DFT results

When Hf$_{4}$N (No. 221) is calculated with WC, the atomic volume is 18 A^3/atom.